DFT results

monoclinic YCd4O(BO3)3 (Cm, no. 8) was studied in r2SCAN, where its number of electrons in occupied 4d states per Y atom equals 1.1, its normalized first moment of the occupied Y 4d projected density of states about the VBM equals -2.98 eV, its number of electrons in occupied 4d states per Cd atom equals 10, its normalized first moment of the occupied Cd 4d projected density of states about the VBM equals -6.41 eV, its number of electrons in occupied 2p states per B atom equals 1.1 and its normalized first moment of the occupied B 2p projected density of states about the VBM equals -4.58 eV.
Within r2SCAN, Hf2O(PO4)2 (Cmce) is found to have a number of electrons in occupied 5d states per Hf atom of 1.7, a normalized first moment of the occupied Hf 5d projected density of states about the VBM of -3.57 eV, a number of electrons in occupied 3p states per P atom of 1.0, a normalized first moment of the occupied P 3p projected density of states about the VBM of -5.30 eV, a number of electrons in occupied 2p states per O atom of 5.0 and a normalized first moment of the occupied O 2p projected density of states about the VBM of -2.83 eV.
Sc4NiCu2Al (R-3m) was studied in r2SCAN, where its number of electrons in occupied 3p states per Al atom equals 2.8 and its occupied Al 3p band center relative to the Fermi level equals -2.26 eV.
Within r²SCAN+rVV10, hexagonal WMo3Se4S4 (P-6m2, no. 187) is found to have a number of electrons in occupied 5d states per W atom of 5.0, a normalized first moment of the occupied W 5d projected density of states about the VBM of -3.00 eV, a number of electrons in occupied 4d states per Mo atom of 5.2, a normalized first moment of the occupied Mo 4d projected density of states about the VBM of -3.52 eV, a number of electrons in occupied 4p states per Se atom of 4.2 and a normalized first moment of the occupied Se 4p projected density of states about the VBM of -3.48 eV.
C8H8Cl2CuN4O8 (C2/c) was studied in r²SCAN+rVV10, where its number of electrons in occupied 2p states per N atom equals 3.4, its normalized first moment of the occupied N 2p projected density of states about the VBM equals -5.16 eV, its number of electrons in occupied 1s states per H atom equals 0.6, its normalized first moment of the occupied H 1s projected density of states about the VBM equals -6.19 eV, its number of electrons in occupied 3p states per Cl atom equals 1.4 and its normalized first moment of the occupied Cl 3p projected density of states about the VBM equals -7.80 eV.
In2Ta3Cl9 (C2/m) was studied in r²SCAN+rVV10, where its number of electrons in occupied 5s states per In atom equals 1.9, its normalized first moment of the occupied In 5s projected density of states about the VBM equals -3.37 eV, its number of electrons in occupied 5p states per In atom equals 0.7, its number of electrons in occupied 5d states per Ta atom equals 3.5, its normalized first moment of the occupied Ta 5d projected density of states about the VBM equals -3.35 eV and its number of electrons in occupied 3p states per Cl atom equals 5.3.
Within r2SCAN, orthorhombic Ca2AgGaF8 (Cmmm, no. 65) is found to have a number of electrons in occupied 2p states per F atom of 5.7 and a normalized first moment of the occupied F 2p projected density of states about the VBM of -4.40 eV.
cubic Ti4O3N (Pm-3m, no. 221) was studied in r2SCAN, where its number of electrons in occupied 3d states per Ti atom equals 2.6, its occupied Ti 3d band center relative to the Fermi level equals -3.30 eV, its number of electrons in occupied 2p states per O atom equals 5.0, its occupied O 2p band center relative to the Fermi level equals -7.85 eV, its number of electrons in occupied 2p states per N atom equals 4.3 and its occupied N 2p band center relative to the Fermi level equals -5.67 eV.